Q: What does PBEsol give for the (001) surface of YGaO3 in C2/m (12.0 Å film)?
A: The E$_{vac}$ − E$_{VBM}$ is 6.58 eV.

Task: estimate the HSEsol result for the (11$\bar{2}$0) surface plane of AlGaSbAs in R3m (8.3 Å thin film).
Answer: E$_{vac}$ − E$_{VBM}$ 5.34 eV

Q: What does r2SCAN give for the (010) surface of ZrTiNbN3 in Imm2 (4.4 Å film)?
A: The surface energy γ is 1.44 J/m^2.

Task: estimate the PET-OMat-S (machine-learned potential) result for Si substituting for As in As in Cmce (1 in 24) (remark: doubtful: it includes the strain energy of another functional's geometry).
Answer: substitution energy 0.75 eV

Task: estimate the PBE result for the (111) surface plane of diamond (C) (8.2 Å thick hydrogen-passivated film).
Answer: surface energy referenced to the bulk and molecular H$_2$ -1.051 J/m^2

Q: What does PBE give for PtLaSi$_3$ in Fmm2?
A: The density of states N(E) averaged over approximately E$_F$ ± 0.4 eV is 0.309 states/eV per atom.

Q: What does PBEsol give for In2GaAl3P3As3 in Cm?
A: The K$_0$ is 72 GPa.

Task: estimate the PBE result for ZnBaOSe in Pm.
Answer: lattice constant a 7.223 Å, b 3.843 Å, cell length c 13.37 Å, mass per unit volume 5.335 g cm⁻³, mean nearest-neighbour distance 2.270 Å and lattice angle β of the conventional cell 92.92 °

Q: What does PBEsol give for Hf4TlSn2 in Cmmm?
A: The formation energy is -0.08 eV/atom.

Q: What does PBEsol give for a Ge substitutional on As in Mg$_2$AsH in P4/mmm (1/8 substitution)?
A: The substitution energy is 1.37 eV.

Q: What does PBEsol give for the (010) surface plane of PdPtSi in C2/m (5.9 Å thin film)?
A: The mean nearest-neighbour distance is 2.404 Å, the film thickness t from the outermost nuclear positions is 3.917 Å and the smallest interatomic separation is 2.395 Å.

Task: estimate the SCAN result for a (100)-oriented film of Ga$_2$InP$_2$As (approximately 8 Å thick, indexed in the unit cell of the ordered structure).
Answer: E$_{vac}$ − E$_{VBM}$ 5.38 eV

Q: What does LDA give for the (010) surface of ZrTiSi4 in Pmmn (3.6 Å film)?
A: The mean nearest-neighbour distance is 2.452 Å, the film thickness t from the outermost nuclear positions is 2.964 Å and the smallest interatomic separation is 2.283 Å.

Q: What does LDA give for SnSiGe$_2$ in R3m?
A: The calculated ε(lowest unoccupied) − ε(highest occupied) is 0.000 eV.

Q: What does PBEsol give for a Hf substitutional on Lu in LuN in I4/mmm (12.5% Hf-doped, under -0.8% (001) epitaxial strain)?
A: The lattice constant a is 3.296 Å, the cell length c is 4.662 Å, the average distance from the dopant site to its 6 nearest neighbors is 2.272 Å and the relative variation of the volume per atom is -1.107 %.

Q: What does PBE+D3(BJ) give for a neutral vacant Se site (next to 3 Ta) in MoTaSe$_4$ in P$\bar{6}$m2 (24-atom supercell)?
A: The mean radial displacement of the defect's first coordination shell (positive outward) is -0.107 Å and the maximum change in position of a host atom is 0.137 Å.

Q: What does PBE+D3(BJ) give for S in P3$_1$21?
A: The cell length c is 4.433 Å, the mass per unit volume is 2.282 g cm⁻³, the mean nearest-neighbour distance is 2.087 Å and the average distance from S to its 2 nearest neighbors is 2.087 Å.
Experiment gives S (α, orthorhombic, Fddd) a density of 2.08 g/cm³ (293 K).

Q: What does PBEsol give for a 2D slab of GaIn$_5$Se$_6$?
A: The calculated band gap is 1.64 eV.

Task: estimate the PET-MAD-S 1.6 (machine-learned potential) result for Bi$_3$V$_6$Sb in R3m.
Answer: highest Γ-point phonon frequency of the simulation cell 253.3 cm^-1 and energy of mixing ΔE$_{mix}$ (reference states: V$_3$Sb$_2$ and V$_3$Bi$_2$, both in space group R$\bar{3}$m) 8.475 meV atom⁻¹

Task: estimate the PBEsol result for VTa$_2$C$_3$ in I4/mmm.
Answer: density of states N(E) averaged over approximately E$_F$ ± 0.2 eV 0.393 states/eV per atom, Hill shear modulus 222.2 GPa, E$_{VRH}$ 543.5 GPa, elastic stiffness coefficient c$_{11}$ 641.8 GPa, elastic stiffness coefficient c$_{12}$ 247.4 GPa and elastic stiffness coefficient c$_{13}$ 125.5 GPa

Task: estimate the PBEsol result for ZrHfC$_2$ in P4/mmm.
Answer: density of states N(E) averaged over approximately E$_F$ ± 0.4 eV 0.148 states/eV per atom

Q: What does vdW-DF-cx give for a 2D slab of NbSSe in R3m (1 monolayer)?
A: The density of states N(E) averaged over approximately E$_F$ ± 0.2 eV is 0.928 states/eV per atom.

Q: What does r2SCAN give for W2P3N in Cm?
A: The polycrystalline transverse sound velocity is 3.310 km s⁻¹ and the Θ$_D$ (elastic) is 449.9 K.

Q: What does HSEsol give for the (11$\bar{2}$0) surface plane of SiGe in P$\bar{3}$m1 (11.9 Å thick hydrogen-passivated film)?
A: The E$_{vac}$ − E$_{VBM}$ is 4.87 eV.